First-principles data

rev-vdW-DF2 gives Ge4SSe2Te [No. 6] (uniaxial [010] strain of +1.5%) a cell parameter a of 4.402 Å, a b-axis length of 3.977 Å, a unit cell dimension c of 11.05 Å, a crystal density of 5.221 g/cm^3, a nearest-neighbor distance averaged over all atoms of 2.564 Å and a shortest Ge–X distance (X in the first shell) of 2.426 Å.
mBJ gives SrCaGaTaO6 [I-4] (+3.6% biaxial strain in the (001) plane, other dimensions held) a calculated smallest valence-to-conduction band gap at the same k-point of 5.244 eV.